Crystal, Space group, Case, Method, Remark, Result
monoclinic zirconium silicate, "P2, no. 3", lattice parameters set to TiSiO4 values, HSEsol, -, calculated minimum direct band gap 6.610 eV
ordered In0.5Ga0.5Se, -, two-dimensional structure, r2SCAN, doubtful, ionisation energy 6.28 eV
monoclinic ordered Mo0.5W0.5S2, "C2/m, no. 12", (100) in-plane biaxial strain of +1%, MACE-MPA-0+D3(BJ) (machine-learned potential), -, volume 18.2 Å³ per atom
monoclinic Nb2TiVO8, "Cm, no. 8", -1.5% [010] uniaxial strain, PBEsol, -, volume 12.5 Å³ per atom